Computed values

layer of atomic O on the Si/Ti-terminated C54-TiSi2(131) surface, axes a < b < c, 9.5 O atoms/nm² by BEEF-vdW on rescaled rev-vdW-DF2 geometries (remark: the same calculation in rev-vdW-DF2 missed its lab check on pure metals) -> mean adsorption energy per O atom (O taken from gaseous H2O minus H2, negative if exothermic) -1.45 eV
single Bi adatom at a type-A step edge (square microfacet) of Os(0001) by r2SCAN+rVV10 (remark: this method missed its lab check on barriers) -> hopping barrier on the upper terrace 0.181 eV, hopping barrier along the step's foot 0.588 eV, barrier for descending the step by a hop, from its upper edge 0.158 eV, Ehrlich-Schwoebel barrier by a hop (descent saddle less terrace saddle) -0.055 eV
tungsten(VI) oxide (WO$_3$) [P2$_1$/c], Mn substituting for W by r2SCAN with HSE06 band edges (remark: less sure for a partly filled d or f shell; the carriers may be the host's own; the host's gap is unsure; this method missed its lab check) -> transition level above valence band (-2/-4) 2.81 eV, transition level below conduction band (-2/-4) 0.30 eV
β-Si3N4(0001) with 6.0 NH2 and 6.0 NH per nm², band of the rock of NH2 bonded to Si (mixed with the bend of NH bonded to two Si; the lower in wavenumber of 2 such; one mode per cell) at the reacting site before the step N-MoF5* + NH3 → N-MoF4(NH2)* + HF (earlier: MoF6 binds at N-H and loses F as HF; one surface proton had also moved), 1.5 nm² cell by r2SCAN+rVV10 -> share of the named motion in the band 63 %
addition of H$_2$O to aqueous [Fe(C$_4$H$_4$O$_6$)(H$_2$O)$_3$] with loss of H⁺ to form [Fe(C$_4$H$_4$O$_6$)(OH)(H$_2$O)$_3$]⁻, ligand, in any protonation state: L-tartrate by PBE0-D3(BJ)/SMD//B3LYP-D4 with no outer waters and a literature proton hydration energy (remark: the same calculation in ωB97M-V/SMD missed its lab check; the method's mean absolute error on like measurements is 4.1 log units) -> pKa at 25 °C 12.4
V_Si near the SiO$_2$/4H-SiC(1-100) interface, at a depth of 3.8 Å in the 4H-SiC from interface 2, site bound to 4 C by HSE (remark: one site in one model; the defect moves or rebonds away from this site; this method missed its lab check) -> vertical level above valence band of 4H-SiC (charge +1 to 0) 2.39 eV, relaxation energy after the vertical transition (charge +1 to 0) 0.49 eV, vertical level above valence band of 4H-SiC (charge 0 to +1) 1.39 eV, relaxation energy after the vertical transition (charge 0 to +1) 0.50 eV, mass-weighted displacement ΔQ between the charge states (+1/0) 1.6 amu^½ Å
pristine Mo(110), gain peak (mostly the umbrella of CH3 bonded to C; the highest in wavenumber of 3 such) in the infrared difference spectrum (after less before, reacting groups only, field normal to the surface, 20 cm-1 line width) of the step ZnEt2 → ZnEt* + Et*, simulation cell of 1.1 nm² by r2SCAN+rVV10 (remark: not checked against measurements; the product may have lower forms) -> infrared intensity gained (per cell, as that of one line of the same height) 2.3 km/mol
amorphous In2O3, In atom (neighbours O at 2.10, 2.11, 2.14, 2.16 and 2.25 Å; nearest metal In at 3.23 Å; 2.61 Å from the defect) at interstitial H (charge +1; as a hydroxyl; nearest metals In at 2.6 Å, In at 2.7 Å, In at 2.7 Å, In at 2.9 Å and In at 2.9 Å) by LAK ΔSCF on r2SCAN geometries (remark: not checked against measurements; a learned potential made the glass; without the cell's charged background, about 0.2 eV higher per unit of positive charge) -> core-level In 3d binding-energy shift (relative to its element's mean in the defect-free film) 0.34 eV
acid ionization [Ti(C$_2$H$_4$NO$_2$)$_2$(OH)$_2$](aq) ⇌ H⁺(aq) + [TiO(C$_2$H$_4$NO$_2$)$_2$(OH)]⁻(aq), ligand, in any protonation state: glycinate by r2SCAN-D4/SMD//B3LYP-D4 with no outer waters and a literature proton hydration energy (remark: the same calculation in ωB97M-V/SMD missed its lab check; the method's mean absolute error on like measurements is 4.0 log units) -> pKa at 25 °C 8.3
OH-terminated amorphous HfO$_2$ (6.7 OH nm⁻²), Si atom (in I3Si; bonded to 3 I, and to O of the surface) of reacted SiI4 (split into I3Si (on O) and I (on Hf)), adsorbate coverage of 0.84 per nm² by r2SCAN+rVV10 (remark: one small patch, and a learned potential made the glass; other products may be lower) -> shortest bond length Si-I 2.45 Å, longest bond length Si-I 2.48 Å, bond length Si-O (to the surface) 1.61 Å, height above the adsorbate-free surface's top heavy atom 0.2 Å
the reaction Cu(P(CH3)3)(acac)* → Cu(CH3C(O)CHC(CH2)O)(P(CH3)3)* + H* on Al/Cu-terminated θ-CuAl2(101), acac: acetylacetonate by harmonic transition-state theory on optB88-vdW//rev-vdW-DF2 (remark: the same calculation in rev-vdW-DF2 missed its lab check on barriers; only an estimate, as no saddle converged) -> log10 of the forward rate constant in s⁻¹ (200 °C) 4.9, log10 of the forward rate constant in s⁻¹ (300 °C) 6.2, log10 of the forward rate constant in s⁻¹ (400 °C) 7.1, log10 of the backward rate constant in s⁻¹ (300 °C, per site at unit coverages) 5.1, log10 of the reaction probability per collision from the gas (300 °C) 0.0
anatase titania [I4$_1$/amd], Ni substituting for Ti, μ$_{tot}$(q = -1) = 1 μB, μ$_{tot}$(q = -2) = 2 μB by r2SCAN + one-dimensional multiphonon theory with HSE06 coupling (remark: the carrier changes its orbital on the way; other routes probably dominate; depends on where the coupling is taken; such values missed their lab check badly, and real capture can be far faster) -> direct multiphonon capture cross-section at 300 K (electron capture at charge -1) 8.9e-18 cm²
one strontium atom on an unsupported 1T-phase TiS$_2$ monolayer with one sulfur vacancy on the upper side by rev-vdW-DF2 on r2SCAN+rVV10 geometries (remark: not checked against measurements) -> barrier to pass through the sheet from where it lands (from above) 2.90 eV, barrier to pass through the sheet from where it lands (from below) 3.01 eV
the aqueous cleavage of the Si-Ge bond of Si(OH)3-Ge(GeH3)3 (a cluster model of SiGe) by HF2⁻, 3 further explicit waters, etchant at 1 mol/L, associative path by ωB97M-V/SMD//B3LYP-D4 (remark: this method missed its lab check) -> electronic energy of the reactant complex relative to the separated reactants -64.7 kJ/mol, electronic energy of the first transition state relative to the separated reactants (Si-F forms) -23.2 kJ/mol, electronic energy of the first intermediate relative to the separated reactants (adduct) -51.9 kJ/mol, electronic energy of the second transition state relative to the separated reactants (Si-Ge breaks) -41.9 kJ/mol, electronic energy of the second intermediate relative to the separated reactants (with the bond broken and a new group on the center) -76.0 kJ/mol, electronic energy of the third transition state relative to the separated reactants (3 H transfers) -34.1 kJ/mol
pristine rutile SnO$_2$(110), surface Sn atom (bonded to 5 O, and to N of the adsorbate; 1.3 Å below the adsorbate-free surface's top heavy atom) beside reacted HfCp(NMe2)3 (split into C9H17HfN2 (on O) and C2H6N (on Sn)), adsorbate coverage of 0.78 per nm² by r2SCAN on r2SCAN+rVV10 geometries (remark: other products may be lower) -> Bader charge of Sn (ground state) 2.44 e, Bader charge of Sn (with the core hole, counting its charge) 2.69 e
α-cristobalite SiO$_2$(101) with OSiMe3 and OH coverages of 2.4 and 2.4 nm⁻², B atom (bonded to 3 H, and to O of the surface) of intact adsorbed BH3, adsorbate coverage of 0.61 per nm² by HSE06 ΔSCF on r2SCAN+rVV10 geometries (remark: not checked against measurements; one of several forms of this termination; at best metastable, as a reacted form is lower) -> core-level B 1s binding-energy shift (relative to B bonded to 3 H in gaseous BH3) -3.82 eV
the aqueous cleavage of the Si-Br bond of Si(SiH3)3-Br (a cluster model of silicon after a halogen's etch) by F⁻, 6 further explicit waters, etchant at 1 mol/L, associative path by ωB97M-V/SMD//B3LYP-D4 (remark: this method missed its lab check) -> Gibbs energy of the reactant complex relative to the separated reactants (25 °C) 19.8 kJ/mol, Gibbs energy of the intermediate relative to the separated reactants (adduct, 25 °C) -37.4 kJ/mol, Gibbs energy of the product complex relative to the separated reactants (25 °C) -52.7 kJ/mol
amorphous In-Ga-Zn oxide (In:Ga:Zn = 1:3:6), O atom (of those within 4 Å) whose 1s level changes most at an O vacancy holding one H (charge -1; with two electrons trapped on metals) by r²SCAN (remark: such values missed their lab check; a learned potential made the glass; some sites may ionize in a larger cell; some sites aren't minima in HSE06; some sites include a lasting rearrangement of the glass; most sites are probably less stable than at charge +1) -> size of the quadrupole coupling C_Q of ¹⁷O (mean over 31 sites) 3.44 MHz, size of the quadrupole coupling C_Q of ¹⁷O (lowest of 31 sites) 1.07 MHz, size of the quadrupole coupling C_Q of ¹⁷O (highest of 31 sites) 5.80 MHz, scatter (1σ) of the size of the quadrupole coupling C_Q of ¹⁷O (over 31 sites) 1.44 MHz, size of the quadrupole coupling C_Q of ¹⁷O (mean over the 4 sites where it's bonded to 2 Ga and 1 Zn) 4.55 MHz, size of the quadrupole coupling C_Q of ¹⁷O (mean over the 6 sites where it's bonded to 1 Ga and 2 Zn) 4.70 MHz
4H-SiC(0001) surface with every top-layer Si capped by one H, after 3.1 H per nm² are exchanged for Br, reaction H(surface) + 1/2 Br2(g) → Br(surface) + 1/2 H2(g), cell area 0.98 nm² by HSE06//r2SCAN+rVV10 (remark: r2SCAN+rVV10 missed its lab check on metals; on the hexagonally stacked one of this polytype's two terraces) -> mean reaction energy (from zero up to this coverage) -1.22 eV
interstitial F in the W(110) subsurface, F adlayer at 10.5 at./nm² (6 at./cell), most weakly held atom buried at its energetically preferred site no more than 2.15 Å down, rest of the layer still on the surface by rev-vdW-DF2 -> vibrational frequency of F in the fixed host (lowest of three modes) 259 cm⁻¹, vibrational frequency of F in the fixed host (middle of three modes) 446 cm⁻¹, vibrational frequency of F in the fixed host (highest of three modes) 543 cm⁻¹
Si$_{0.5}$Ge$_{0.5}$(100)-2×1 passivated with one hydrogen atom per dimer atom, recoil ejection of GeH from the surface, whole GeH group kicked along the outward surface normal, 3 Ge–Si bonds to the surface, group's Ge atom 1.49 Å below the topmost atom, 1.22 nm² cell, 0 K by r²SCAN (remark: Bader's method divides the host's own bonds unreliably) -> Bader charge of the kicked Ge (before the kick) 0.02 e, mean Bader charge of the Si bonded to it (before the kick) 0.44 e
H$_3$PO$_4$-assisted hydrolysis of the Ge-H bond in GeH$_2$(GeH$_3$)-H, a Ge cluster model, in water, direct reaction in 1 M etchant without forming an adduct, 3 extra explicit solvent waters by ωB97M-V/SMD//B3LYP-D4 (remark: this method missed its lab check) -> Gibbs energy of the reactant complex relative to the separated reactants (25 °C) 29.9 kJ/mol, Gibbs energy of the transition state relative to the separated reactants (Ge-O forms, Ge-H breaks and 2 H transfers, 25 °C) 155.5 kJ/mol, Gibbs energy of the product complex relative to the separated reactants (25 °C) 31.6 kJ/mol
aqueous Ge–Si oxidation reaction between H$_2$O$_2$ and the GeH$_2$(SiH$_3$)–SiH$_3$ molecular cluster model of SiGe, stepwise oxidative pathway, 1 M etchant, 4 added explicit waters by r2SCAN-D4/SMD//B3LYP-D4 (remark: this method missed its lab check; no saddle was found, so a constrained structure stands in for it) -> Gibbs energy of the first transition state relative to the separated reactants (Si-O forms, 25 °C) 88.6 kJ/mol
an N vacancy with added F near the interface of Al2SiO5 on GaN(0001), 1.5 Å into the GaN from interface 1, the Ga face, (0001), of GaN against Al2SiO5 by HSE (remark: one site in one model; its depth differs with its charge; not checked against measurements) -> binding energy (positive if bound) relative to interstitial F 5.1 Å into the GaN (Fermi level at the CBM of GaN) 2.61 eV